Computed values

| compound | case | functional | rise of the H (at 1.95 fs) [Å] | rise of the H (at 4.16 fs) [Å] | rise of the H (at 6.98 fs) [Å] | rise of the H (at 11.44 fs) [Å] | rise of the H (at 20.12 fs) [Å] | rise of the H (at 43.15 fs) [Å] |
|---|---|---|---|---|---|---|---|---|
| Si(111), with one H on each top Si atom, then modified (added HF: 5.2 per nm²) | recoil ejection of H from the surface, kick along the outward normal to the H atom, which has 1 H-Si bond to the surface and lies 1.44 Å below the highest atom, 1.15 nm² cell at 0 K, one trajectory after a recoil of 4.168 eV | r2SCAN molecular dynamics | 0.54 | 1.06 | 1.55 | 2.03 | 2.50 | 3.02 |